Computed values

GaP (gallium(III) phosphide) in No. 216, Sn substituting for P at the (111) coherent twin boundary, rotational twin, -1 charge state, energy zero at its bulk site on the lower-energy side of the polar interface | r2SCAN (VASP) (remark: not checked against measurements; uncertain by about 0.005 eV from the potential step across the fault) | relative energy of the site with local hexagonal stacking 1.2 Å from the fault midplane on the cation-face side -0.030 eV | site energy E_site in cubic (ABC) stacking at a distance of 2.0 Å from the central plane of the fault in the anion-face direction -0.006 eV | segregation energy in a cubic-stacked layer 4.3 Å from the fault centre towards the cation face -0.001 eV | site energy E_site in cubic (ABC) stacking at a distance of 5.1 Å from the central plane of the fault in the anion-face direction 0.003 eV | segregation energy in a cubic-stacked layer 7.5 Å from the fault centre towards the cation face 0.000 eV
C (carbon) in No. 227, As_C at the ISF on the (111) plane, charge q = +1, vs. the same site in the bulk crystal | r2SCAN (VASP) (remark: not checked against measurements) | E_site at d = 0.3 Å from the fault center (hexagonal layer) -0.452 eV | E_site at d = 1.8 Å from the fault center (hexagonal layer) -0.269 eV | relative energy of the site with local cubic stacking at a distance of 2.3 Å from the middle of the fault -0.169 eV | relative energy of the site with local cubic stacking at a distance of 3.9 Å from the middle of the fault 0.014 eV | relative energy of the site with local cubic stacking at a distance of 10.1 Å from the middle of the fault 0.000 eV
InSb (indium(III) antimonide) in No. 216, Ge_In at the ISF on the (111) plane, q = +1, with respect to the same defect in the bulk on the polar fault's low-energy side | PBEsol on rescaled r2SCAN geometries (VASP) (remark: not checked against measurements; uncertain by about 0.005 eV from the potential step across the fault) | relative energy of the site with local hexagonal stacking 0.5 Å from the fault midplane on the cation-face side 0.011 eV | relative energy of the site in a hexagonally stacked layer 3.3 Å from the fault centre towards the anion-terminated face 0.021 eV | segregation energy in a cubic-stacked layer 4.3 Å from the fault centre towards the cation face 0.008 eV
SiC (silicon carbide) in No. 216, vanadium replacing silicon at the intrinsic stacking fault on the (111) plane, q = +1, with respect to the same defect in the bulk on the polar fault's low-energy side | HSE06 on r2SCAN geometries (VASP) (remark: not checked against measurements; uncertain by about 0.01 eV from the potential step across the fault) | relative energy of the site with local hexagonal stacking 0.3 Å from the fault midplane on the cation-face side 0.136 eV | relative energy of the site in a hexagonally stacked layer 2.2 Å from the fault centre towards the anion-terminated face 0.216 eV | segregation energy in a cubic-stacked layer 2.8 Å from the fault centre towards the cation face 0.037 eV
InP (indium(III) phosphide) in No. 216, Sn_In at the ISF on the (111) plane, q = +1, with respect to the same defect in the bulk on the polar fault's low-energy side | PBEsol on rescaled r2SCAN geometries (VASP) (remark: not checked against measurements; uncertain by about 0.005 eV from the potential step across the fault) | relative energy of the site with local hexagonal stacking 0.4 Å from the fault midplane on the cation-face side 0.017 eV | relative energy of the site in a hexagonally stacked layer 3.0 Å from the fault centre towards the anion-terminated face 0.034 eV | segregation energy in a cubic-stacked layer 3.9 Å from the fault centre towards the cation face 0.000 eV
Ge in Fd-3m, interstitial Au at the intrinsic stacking fault on (111), charge +1, relative to its lowest site in the bulk | PBEsol on rescaled r2SCAN geometries (VASP) (remark: not checked against measurements; the reference site may not be converged) | E_site at d = 0.0 Å from the fault center (next to 6 Ge) -0.248 eV
Al in Fm-3m, Se on Al's site at the intrinsic stacking fault on (111), relative to its site in the bulk | RPBE on rescaled r2SCAN geometries (VASP) (remark: not checked against measurements; a lower structure may be missing) | E_site at d = 1.2 Å from the fault center (hexagonal layer) -0.133 eV | relative energy of the site with local cubic stacking at a distance of 3.5 Å from the middle of the fault -0.027 eV
GaAs (gallium(III) arsenide) in No. 216, Ti_Ga at the ISF on the (111) plane, q = +1, with respect to the same defect in the bulk on the polar fault's low-energy side | HSE06 on r2SCAN geometries (VASP) (remark: not checked against measurements; uncertain by about 0.005 eV from the potential step across the fault) | relative energy of the site with local hexagonal stacking 0.4 Å from the fault midplane on the cation-face side -0.094 eV | relative energy of the site in a hexagonally stacked layer 2.9 Å from the fault centre towards the anion-terminated face -0.069 eV
BAs in F-43m, Si on As's site at the coherent twin boundary on (111), a rotation twin, charge -1, relative to its site in the bulk on the polar fault's lower-energy side | PBEsol on rescaled r2SCAN geometries (VASP) (remark: not checked against measurements; uncertain by about 0.005 eV from the potential step across the fault) | relative energy of the site with local hexagonal stacking 1.1 Å from the fault midplane on the cation-face side 0.007 eV | site energy E_site in cubic (ABC) stacking at a distance of 1.7 Å from the central plane of the fault in the anion-face direction 0.023 eV | segregation energy in a cubic-stacked layer 3.8 Å from the fault centre towards the cation face -0.008 eV
Si (silicon) in No. 227, interstitial Au at the (111) extrinsic stacking fault, charge state +1, relative to its most stable bulk site | PBEsol on rescaled r2SCAN geometries (VASP) (remark: not checked against measurements) | E_site at d = 1.7 Å from the fault center (next to 6 Si) -0.133 eV
Ru (ruthenium metal) in No. 194, solute element Si at the (0001)-oriented free surface, close-packed B step with a triangular microfacet, on unreconstructed stepped (01-19) with terraces averaging 10.5 Å wide between alternating A- and B-type steps, one Si every 8.1 Å along the step, referenced to substitutional Si on a mid-terrace top-layer Ru site | r2SCAN+rVV10 on rescaled PBEsol geometries (remark: not checked against measurements) | substitutional site energy at a step-edge Ru position -0.35 eV | E_site (solute replacing top-layer Ru at the step foot) 0.71 eV | site energy as a step-attached adatom (extra Ru atom referenced to the bulk) 0.06 eV | site energy as a terrace adatom (extra Ru atom referenced to the bulk) 0.80 eV
Ag (elemental silver) in No. 225, La_Ag at the ISF on the (111) plane, vs. its position in the bulk host | RPBE on rescaled r2SCAN geometries (VASP) (remark: not checked against measurements) | E_site at d = 1.2 Å from the fault center (hexagonal layer) -0.028 eV | relative energy of the site with local cubic stacking at a distance of 3.6 Å from the middle of the fault -0.013 eV
InAs (indium(III) arsenide) in No. 216, Te_As at the ISF on the (111) plane, q = +1, with respect to the same defect in the bulk on the polar fault's low-energy side | HSE06 on r2SCAN geometries (VASP) (remark: not checked against measurements; uncertain by about 0.005 eV from the potential step across the fault) | relative energy of the site in a hexagonally stacked layer 0.4 Å from the fault centre towards the anion-terminated face 0.000 eV | relative energy of the site with local hexagonal stacking 3.1 Å from the fault midplane on the cation-face side -0.009 eV
Au (gold) in No. 225, Se_Au at the ISF on the (111) plane, vs. its position in the bulk host | PBEsol on rescaled r2SCAN geometries (VASP) (remark: not checked against measurements) | E_site at d = 1.2 Å from the fault center (hexagonal layer) -0.089 eV | relative energy of the site with local cubic stacking at a distance of 3.6 Å from the middle of the fault -0.042 eV
AlP (aluminium phosphide) in No. 216, Ga_Al at the ISF on the (111) plane, charge q = 0, vs. the same site in the bulk crystal | PBEsol on rescaled r2SCAN geometries (VASP) (remark: not checked against measurements) | relative energy of the site with local hexagonal stacking 0.4 Å from the fault midplane on the cation-face side 0.010 eV | relative energy of the site in a hexagonally stacked layer 2.8 Å from the fault centre towards the anion-terminated face 0.002 eV | site energy E_site in cubic (ABC) stacking at a distance of 5.9 Å from the central plane of the fault in the anion-face direction 0.001 eV
Al3Sc (scandium trialuminide) in No. 221, Mo substituting for Sc at the (111) coherent twin boundary, mirror-type twin boundary, with respect to the same species on its bulk site | PBEsol on rescaled r2SCAN geometries (VASP) (remark: not checked against measurements; the reference site may not be converged) | E_site at d = 0.0 Å from the fault center (next to 12 Al) 0.018 eV | E_site at d = 2.3 Å from the fault center (next to 12 Al) -0.107 eV
AlSb (aluminum antimonide) in No. 216, S_Sb at the ISF on the (111) plane, q = +1, with respect to the same defect in the bulk on the polar fault's low-energy side | HSE06 on r2SCAN geometries (VASP) (remark: not checked against measurements; uncertain by about 0.005 eV from the potential step across the fault) | relative energy of the site in a hexagonally stacked layer 0.5 Å from the fault centre towards the anion-terminated face 0.004 eV | relative energy of the site with local hexagonal stacking 3.1 Å from the fault midplane on the cation-face side 0.003 eV
BP (boron phosphide) in No. 216, Si substituting for P at the (111) coherent twin boundary, rotational twin, -1 charge state, energy zero at its bulk site on the lower-energy side of the polar interface | r2SCAN (VASP) (remark: not checked against measurements; uncertain by about 0.005 eV from the potential step across the fault) | relative energy of the site with local hexagonal stacking 1.0 Å from the fault midplane on the cation-face side -0.051 eV | site energy E_site in cubic (ABC) stacking at a distance of 1.6 Å from the central plane of the fault in the anion-face direction 0.016 eV | segregation energy in a cubic-stacked layer 3.6 Å from the fault centre towards the cation face -0.007 eV | site energy E_site in cubic (ABC) stacking at a distance of 4.3 Å from the central plane of the fault in the anion-face direction 0.047 eV | site energy E_site in cubic (ABC) stacking at a distance of 6.9 Å from the central plane of the fault in the anion-face direction 0.046 eV
GaSb (gallium antimonide) in No. 216, He interstitial at a (110) APB, charge state 0, relative to its most stable bulk site | HSE06 on r2SCAN geometries (VASP) (remark: not checked against measurements) | site energy at 1.1 Å from the fault center with 3 Ga and 1 Sb neighbors 0.026 eV | E_site at d = 3.2 Å from the fault center (next to 4 Ga) -0.012 eV